Calculated properties

When copper at the palladium position (CuPd) (site 4 of 4) in AuPd$_{8}$Y$_{3}$ in Cm (substituted fraction x = 1/24) is calculated with HSE, the energy of substitution is 0.33 eV.